Crystal	Symmetry	System	Functional	Remark	Result
SrGeN<sub>2</sub>	I-42d, No. 122	-	PET-OMat-S (machine-learned potential)	-	C44 64.89 GPa; Poisson's ratio (Hill) 0.295; aggregate compressional wave velocity V<sub>P</sub> 5.626 km s⁻¹; polycrystalline transverse sound velocity 3.033 km s⁻¹; θ<sub>D</sub>^el 410.7 K
RhCaN	P4/mmm, No. 123	F substituting for N (FN), 1 out of 8	SevenNet-l3i5 (machine-learned potential)	-	substitutional energy -2.0 eV
W<sub>6</sub>Ta	R-3, No. 148	-	EAM (force field)	-	compression modulus 292 GPa
Ni<sub>4</sub>Nb	Imma, No. 74	(0 0 1) slab, film 6.1 angstroms in thickness	DFT (r2SCAN)	-	average nearest-neighbor distance 2.430 Å; slab thickness between the outermost nuclei 4.734 Å; shortest nearest-neighbor distance 2.368 Å
In2Ga4As5Sb	C2	Ge substituting for As (site 1 of 3), 1 in 10	PET-OMat-S (machine-learned potential)	-	substitutional energy 0.9 eV
Ga<sub>5</sub>Ge	Cmmm, No. 65	-	DFT-LDA	doubtful: it includes the strain energy of another functional's geometry	formation energy per atom 0.1 eV per atom
ScYN<sub>2</sub>	Cmmm, No. 65	-	HISS	-	calculated max. energy gap near E<sub>F</sub> 1.524 eV; calculated energy separation between the highest filled and lowest empty states 1.524 eV
Ca<sub>2</sub>PN<sub>3</sub>	Cmce, No. 64	(0 0 1) slab, film 11.2 angstroms in thickness	hybrid DFT (HSE06)	-	surface energy per unit area 1.2 J/m^2
Y6AsSb5	C2/m	(010) surface, 12.8 Å film	DFT (r2SCAN)	-	average nearest-neighbor distance 2.986 Å; slab thickness between the outermost nuclei 11.22 Å; shortest nearest-neighbor distance 2.820 Å
Ag<sub>7</sub>Au<sub>3</sub>	C2/m, No. 12	(1 0 0) slab, film 14.4 angstroms in thickness	DFT (PBEsol)	-	workfunction 4.6 eV
Hf<sub>6</sub>Sb<sub>2</sub>As	-	(10-10)-oriented film, approximately 13 Å thick, indexed in the ordered unit cell, with Zr on the outermost Hf sites	HISS	-	workfunction 4.0 eV
KTaO<sub>3</sub> (KTO)	Cmmm, No. 65	neutral O monovacancy (VO) (site 2 of 3), 40-atom supercell, elemental reference states	hybrid DFT (HSE06)	doubtful: it includes the strain energy of another functional's geometry	E<sub>form</sub> 6.5 eV
KMnF<sub>3</sub> (potassium manganese fluoride)	-	(100)-oriented film, around 9 angstroms thick, outermost fluorine swapped out for hydrogen	HSE12	-	ionization potential 5.4 eV
ZrHf<sub>4</sub>S<sub>4</sub>Se<sub>6</sub>	Cm, No. 8	isolated sheet, thickness 1 layer	HSE06+D3(BJ)	doubtful: it includes the strain energy of another functional's geometry	formation energy per atom -1.5 eV per atom
InRuO<sub>4</sub>	P2/c, No. 13	(0 0 1) slab, film 10.4 angstroms in thickness	DFT (r2SCAN)	not the ground state	calculated band-gap energy 0.5 eV
Cd<sub>3</sub>MgS<sub>3</sub>Se	P3m1, No. 156	(11-20) slab, film 8.3 angstroms in thickness	DFT (r2SCAN)	-	electron affinity χ 3.9 eV
CaSc2Zr3N6	P-1	-	r2SCAN+D3(BJ)-ATM	-	N(E) within ~0.4 eV of E<sub>F</sub> 0.199 states/eV per atom
Al<sub>3</sub>Pd<sub>4</sub>Ti	R-3m, No. 166	(11-20) slab, film 4.3 angstroms in thickness	HSE12	doubtful: it includes the strain energy of another functional's geometry	surface energy per unit area 1.5 J/m^2
VMo5Ge2	P-4m2	neutral V-on-Mo antisite (next to 4 Ge, 8 Mo and 2 V), 32-atom cell	DFT-LDA	-	N(E) within ~0.4 eV of E<sub>F</sub> 0.516 states/eV per atom
Al<sub>2</sub>Ga<sub>3</sub>BAs<sub>6</sub>	P3m1, No. 156	Si substituting for Al (SiAl) (site 1 of 2), 1 out of 6	mBEEF	doubtful: it includes the strain energy of another functional's geometry	substitutional energy 2.1 eV
VNb<sub>2</sub>Si<sub>2</sub>	P4/mbm, No. 127	neutral Si monovacancy (v<sub>Si</sub>), 30-atom supercell, elemental reference states	MACE-MPA-0 (machine-learned potential)	-	E<sub>form</sub> 2.7 eV
CdZn5Se4TeS	P3	-	DFT (PBEsol)	doubtful	static dielectric constant κ 10
MnZnAsO	P4mm, No. 99	neutral As self-interstitial (As<sub>i</sub>), 32-atom supercell, elemental reference states	DFT (PBEsol)	doubtful	E<sub>form</sub> 0.6 eV
Ti<sub>2</sub>GeN	P6<sub>3</sub>/mmc, No. 194	-	PET-MAD-S 1.6 (machine-learned potential)	-	formation energy per atom -1.4 eV per atom